Calculated properties

MFM capacitor at V = 0 (film: Pca21 Hf0.5Zr0.5O2 (001), both electrodes: IrO2 (100) with O termination), 8 cation planes thick, ordered alloy, rutile IrO2 strained to fit the film, abrupt single-domain model, polarization counted from cubic fluorite, with 1 O removed for each outermost cation at its top interface, polarized toward the top interface, at the interface that the polarization points away from | r2SCAN+rVV10 (remark: not checked against measurements; some inner layers became tetragonal or distorted; an electrode reconstructed; the film reconstructed here) | areal density of contacts from the film's Hf to the electrode's O 6.3 per nm² | shortest length of contacts from the film's Hf to the electrode's O 2.13 Å | mean length of contacts from the film's Hf to the electrode's O 2.36 Å | areal density of contacts from the film's Zr to the electrode's Ir 7.6 per nm² | shortest length of contacts from the film's Zr to the electrode's Ir 2.88 Å | mean length of contacts from the film's Zr to the electrode's Ir 3.37 Å